With r2SCAN, we obtain for Li3Ca3Zn5Sn in #44 (remark: doubtful: the cell and its end members may not have kept one structure) an energy of mixing from Ca6Zn5Sn and Li6Zn5Sn in the Immm structure of 54.13 meV/atom.
With rVV10, we obtain for Li5CaZn5Sn in #8 (remark: doubtful: it includes the strain energy of another functional's geometry) an energy of mixing from Ca6Zn5Sn and Li6Zn5Sn in the Immm structure of 34.22 meV/atom.